Computed values

Within ωB97X-D3(BJ), gaseous CrOCl3⁻ (triplet, anion of: trichlorooxochromium) is found to have a Hirshfeld charge q(Cr) of 0.47 e, a Hirshfeld charge q(O) of -0.36 e, a charge on each chlorine atom by Hirshfeld partitioning of -0.37 e, a Cr Hirshfeld spin population of 1.93, an O Hirshfeld spin population of -0.12 and a Hirshfeld spin density on each chlorine atom of 0.06.

Within ωB97X-D3(BJ), gaseous CrO2I2⁺ (doublet, rearranged, cation of: diiododioxochromium) is found to have a Hirshfeld charge q(Cr) of 0.67 e, a charge on each oxygen atom by Hirshfeld partitioning of -0.24 e, a charge on each iodine atom by Hirshfeld partitioning of 0.41 e, a Cr Hirshfeld spin population of 1.08, a Hirshfeld spin density on each oxygen atom of -0.05 and a Hirshfeld spin density on each iodine atom of 0.01.

Within ωB97X-D3(BJ), gaseous CrOF3 (name: trifluorooxochromium) is found to have a Hirshfeld charge q(Cr) of 0.89 e, a Hirshfeld charge q(O) of -0.21 e, a least positive fluorine partial atomic charge (Hirshfeld) of -0.23 e, a maximum F partial atomic charge (Hirshfeld) of -0.22 e, a Cr Hirshfeld spin population of 0.96 and an O Hirshfeld spin population of -0.11.

gaseous Cr(acac)3⁺ (triplet, cation of: tris(acetylacetonato)chromium) was studied in ωB97X-D3(BJ) (remark: a ground state's spin is unsure), where its Hirshfeld charge q(Cr) equals 0.61 e, its least positive Hirshfeld charge on one acetylacetonato ligand equals -0.08 e, its most positive Hirshfeld charge on one acetylacetonato ligand equals 0.53 e, its Cr Hirshfeld spin population equals 2.72, its lowest Hirshfeld spin population on one acetylacetonato ligand equals -0.90 and its highest Hirshfeld spin population on one acetylacetonato ligand equals 0.10.

Within ωB97X-D3(BJ), gaseous CrI2⁺ (sextet, rearranged, cation of: chromium diiodide) is found to have a Hirshfeld charge q(Cr) of 0.69 e, a charge on each iodine atom by Hirshfeld partitioning of 0.16 e, a Cr Hirshfeld spin population of 4.16 and a Hirshfeld spin density on each iodine atom of 0.42.

gaseous CrO2H(OiPr)⁻ (doublet, anion of: hydrido(isopropoxo)dioxochromium) was studied in ωB97X-D3(BJ), where its Hirshfeld charge q(Cr) equals 0.52 e, its Hirshfeld charge per terminal O on the central Cr atom equals -0.47 e, its Hirshfeld charge on the terminal H atom bonded to the central Cr equals -0.16 e, its Hirshfeld partial charge of the isopropoxo ligand equals -0.41 e, its Cr Hirshfeld spin population equals 0.99 and its Hirshfeld spin density on each terminal O of the central Cr atom equals -0.03.

Within ωB97X-D3(BJ), gaseous CrOCl2⁺ (doublet, cation of: dichlorooxochromium) is found to have a Hirshfeld charge q(Cr) of 0.91 e, a Hirshfeld charge q(O) of -0.09 e, a charge on each chlorine atom by Hirshfeld partitioning of 0.09 e, a Cr Hirshfeld spin population of 1.19, an O Hirshfeld spin population of -0.18 and a Hirshfeld spin density on each chlorine atom of -0.01.

gaseous CrOCl2 (name: dichlorooxochromium) was studied in ωB97X-D3(BJ), where its Hirshfeld charge q(Cr) equals 0.68 e, its Hirshfeld charge q(O) equals -0.25 e, its charge on each chlorine atom by Hirshfeld partitioning equals -0.22 e, its Cr Hirshfeld spin population equals 2.13, its O Hirshfeld spin population equals -0.24 and its Hirshfeld spin density on each chlorine atom equals 0.06.